Simulation summary

When cation-codoped polar orthorhombic HfO2 containing Ba (3.12% of cation sites) and Nb (6.25% of cation sites) (mechanically free, single SQS configuration Hf29Nb2BaO64, uniform polarization flip, spacer layers turn polar and polar layers turn into spacers) is calculated with LDA (remark: the same calculation in r2SCAN+rVV10 missed its lab check; another path to the same state is lower; real films switch at far lower fields), the intrinsic coercive field from the path's steepest slope (forward) is 17.6 MV/cm and the intrinsic coercive field from the path's steepest slope (backward) is 14.9 MV/cm.
We ran PW6B95-D3(BJ)//ωB97X-D3(BJ) on the gas-phase insertion RuCl2(CO)3 + SiF2 → Ru(SiClF2)Cl(CO)3 (remark: the same calculation in ωB97M-V missed its lab check on transition metals' reaction enthalpies) and found that its reaction enthalpy at 298 K is -281.8 kJ/mol.
When the bimolecular oxidative-addition reaction between Ru(CH2CHCH2)2(g) and HI(g) producing RuH(CH2CHCH2)2I(g) is calculated with ωB97X-D3(BJ) (remark: a species has a lower, rearranged form), the Hirshfeld charge on the Ru in the product is 0.36 e.
When Co_Al in Al1 N1 (charge -2, spin 1, about C1 symmetry, nucleus: N with 4 Al at 1.88 to 1.90 Å, 3.14 Å from the atom with the most spin) is calculated with DD-PBE0 on HSE06 geometries, the isotropic ¹⁴N hyperfine coupling a is 2.04 MHz, the axial ¹⁴N hyperfine coupling b (A∥ = a + 2b) is 0.39 MHz, the quadrupole coupling eQVzz/h of ¹⁴N is -0.07 MHz and the net spin on the atom (in its Voronoi cell) is 0.012 electrons.